DFT results

- Y-doped wurtzite Al$_{0.75}$Sc$_{0.25}$N with Y on 16.7% of cation sites, (0001) film, biaxial strain ε = +1%, one quasi-random cation arrangement in an Al$_{28}$Sc$_{12}$Y$_{8}$N$_{48}$ cell: HSE06 on r2SCAN+rVV10 geometries (remark: this method missed its lab check) calculated band gap (counting any defect levels) 4.09 eV
- tetragonal (P42/nmc) ZrO2 with Sr on 6.25% of the cation sites and compensating vacancies on 3.12% of the O sites, with the dopants filling adjacent cation planes in turn, normal to the polar phase's c axis, stress-free, Zr30Sr2O62 cell: hybrid DFT (HSE06) (remark: not checked against measurements; the tetragonal cell is distorted, and is tetragonal only on average) calculated band gap (counting any defect levels) 5.37 eV